DFT results

Crystal  System  Method  Remark  Intrinsic activation energy of the surface step, from the adsorbed reactant [eV]  Reverse barrier height, Eb,rev, from products at infinite separation on the surface [eV]  Saddle-point energy with respect to the gaseous reactant [eV]
the reaction SiH3CH3* → CH3* + SiH3* on Si-terminated MnP-type RhSi(011) (axes b < a < c) precovered with 4.4 PF3 per nm²  1.58 nm² cell  rev-vdW-DF2  this method missed its lab check on clean surfaces' barriers; only an estimate, as no saddle converged  2.31  2.60  2.01